First-principles data

crystal; symmetry; case; method; remark; result
3C-SiC; F-43m; B on C's site next to P on Si's site, 3C polytype, charge 0, C3v symmetry; PBEsol at r2SCAN's lattice; -; "average distance between the defect P atom and 3 neighboring C atoms 1.838 Å; B–P bond length at the defect 1.845 Å"
C-type Dy2O3; -; arsenic substituting for oxygen (AsO); HSE06; -; "d_min(As–O), q = +7 1.71 Å; distance of the As atom from the lattice site, charge +7 2.25 Å"
hexagonal MoSi2(10-11) surface reaction MoI4(ad) + H(ad) → MoI3(ad) + HI(ad) (Si termination); -; -; optB88-vdW//rev-vdW-DF2; "this method puts whole depositions too far uphill; the surface itself rearranges"; ΔE_rxn (species adsorbed separately) 1.02 eV
sapphire (Al2O3); -; silicon–lanthanum complex (SiAl–LaAl), charge-state-specific ground-state geometry; r²SCAN; not checked against measurements; "algebraically smallest eigenvalue of P_ij, the elastic dipole tensor, in the +1 charge state with E_F at the valence-band edge (positive if the crystal expands) 20.0 eV; elastic dipole tensor, middle principal component, q = +1, E_F at VBM, positive if the defect expands the lattice 26.6 eV; maximum eigenvalue of the elastic dipole tensor P_ij for q = +1 and E_F = E_VBM (positive = expansive) 26.6 eV"
single Mo adatom on monolayer WS2 under 3% of biaxial tension; -; -; r2SCAN+rVV10; "this method missed its lab check on metal adatoms; the adatom is metastable, as it's lower once it enters or rearranges the surface"; adsorption energy relative to the free atom (negative = bound) -1.756 eV
gaseous TiI2; -; name: titanium diiodide; binary-encounter-Bethe (BEB) theory on Hartree-Fock orbitals with an ωB97M-V threshold; not checked against measurements; "ionization rate constant K_iz for Maxwellian electrons at T_e = 2 eV 8.3e-16 m³/s; ionization rate constant K_iz for Maxwellian electrons at T_e = 3 eV 5.9e-15 m³/s; ionization rate constant K_iz for Maxwellian electrons at T_e = 5 eV 3.2e-14 m³/s; ionization rate constant K_iz for Maxwellian electrons at T_e = 10 eV 1.3e-13 m³/s"
densified non-crystalline SiO2; -; reaction Si-O + HCl → Si-Cl + H-O of one molecule with one Si-O bond, one bond chosen as representative, 1.62 Å long, coordination 4 O at the attacked Si and 2 Si at the leaving O, angle at that O 139°; r2SCAN+rVV10; "the glass is a bond-switching model; the attacked bond doesn't fully break"; "zero-point correction to E_TS, with the free gas and the empty glass as reference 0.01 eV; change in zero-point energy on reaction (from the free molecule and the empty glass) 0.14 eV"
m-HfO2; -; vacancy–barium complex (VO–BaHf), charge +1, spin 1/2, on the O site with 3 Hf at a mean 2.08 Å, about C1 symmetry, nucleus: Ba with 8 O at 2.40 to 3.35 Å, part of the defect, 2.42 Å from the atom with the most spin; HSE06; this charge is never the stable one; "C_Q(¹³⁷Ba) -162 MHz; η_Q 0.69; atomic spin population (Voronoi partitioning) 0.033 electrons; l = 0 projected spin population in the atom's PAW sphere 0.002 electrons; local p-channel spin population (PAW-sphere projection) 0.023 electrons; d-orbital spin population in the atom's PAW sphere 0.011 electrons"
amorphous Ga2O3; -; "O atom (bonded to 3 Ga; 3.81 Å from the defect) at interstitial H (charge -1; as a hydroxyl; nearest metals Ga at 2.4 Å, Ga at 2.5 Å, Ga at 2.7 Å, Ga at 2.7 Å and Ga at 2.8 Å)"; LAK on r2SCAN geometries; "such values missed their lab check; a learned potential made the glass; metals trap two of the electrons"; ¹⁷O NMR quadrupolar coupling parameter C_Q 4.43 MHz
SiH4* dissociation to SiH3* + H* on F/Mo(321) with 10.8 F atoms/nm²; -; 1.11 nm² surface supercell; rev-vdW-DF2; "this method missed its lab check on clean surfaces' barriers; the saddle has no imaginary mode on a rigid slab; the layer rearranges into a higher form than its reference, and a lower one may exist; the clean surface's value is doubtful"; change in transition-state energy from the clean surface, with both energies relative to the gas 1.51 eV
cleavage of the Hf-O bond in Hf(OH)3-OSi(OH)3 (a model cluster for Hf silicate) by aqueous HCl; -; pathway with the new ligand coordinating to the metal first, 3 additional explicit waters, preformed etchant complex at 1 mol/L; LC-ωPBE-D3(BJ)/SMD//B3LYP-D4; "this method missed its lab check; includes the metal's uptake of water; the metal may hold too few waters; forms with a further bridge, which can be much lower, were left out"; "Gibbs energy of activation Δ‡G for TS1 measured from the isolated reactants (formation of the Hf-Cl bond, 25 °C) -44.5 kJ mol⁻¹; free energy of the third transition state (Hf-O bond breaking) with respect to the isolated reactants at 25 °C -14.7 kJ mol⁻¹"
amorphous In-Ga oxide (In:Ga = 1:5); -; "In atom (with a share of the trapped electrons; neighbours O at 2.17, 2.21, 2.24, 2.32 and 2.33 Å; nearest metal Ga at 2.66 Å; 1.94 Å from the defect) at an O vacancy holding one H (charge -1; as H on metal; the missing O was bonded to 1 In and 2 Ga; nearest metals Ga at 1.7 Å, In at 1.9 Å, Ga at 2.1 Å, Ga at 3.1 Å and Ga at 3.6 Å)"; r²SCAN; "not checked against measurements; a learned potential made the glass; metals trap two of the electrons, and in HSE06 such forms are almost never as stable as charge +1; without the cell's charged background, about 0.2 eV higher per unit of positive charge; with the core hole its sign may differ"; "In 1s XPS binding energy shift (initial-state approximation) referenced to the mean of all In sites in the defect-free film 0.05 eV; initial-state contribution to the In 1s binding energy shift, referenced to the same atom with no defect present -0.10 eV"